Calculated properties

Formula; Theory; Result
sulphotsumoite (Bi₃Te₂S); r2SCAN+D3(BJ)-ATM; heat of formation -0.25 eV per atom
double perovskite Sr₂CoTeO₆; r²SCAN; magnetic moment per atom 0.00 μB per atom